Formula	Symmetry	Case	Method	Remark	Electron effective mass [m_e]
C10H10Au2Cl2N2S2	P-1	-	rVV10	doubtful	4.07
C4H4Cl2	P-1	-	PBEsol+D3	-	1.49
Mg3HgZn4S8	P3m1	-	HSE06	-	0.25
AlB3P3As	Cm	-	LAK	doubtful	0.37
C6H4ClNO2	P-1	at 4.5 GPa	rVV10	-	1.09
CaBa2B2Se6	C2/m	-	LDA	-	0.84
Li12As2BiP	Imm2	-	r²SCAN	-	0.29
potassium lithium chromium hydride (K2LiCrH6)	P-3m1	-	MS2	-	1.29
zirconium hafnium tin sulfide (ZrHfSnS6)	P3m1	-	r²SCAN	-	0.60
Cs2Na2HfSe4	C222	-	PBEsol	-	0.43
LiCaSeF	P4/nmm	-	r²SCAN	-	0.45
InLuCl2Br4	C2	-	MGGAC	-	1.09